Compound	Theory	ρ [g/cm³]	Cohesive energy of the solid [eV per atom]	N(E_F) [per eV per atom]
inverse perovskite PbBa₃O	r²SCAN+rVV10	6.50	4.17	0.023